Computed values

According to HSE, PtSbAs (P213, #198) has a computed band gap of 0.35 eV.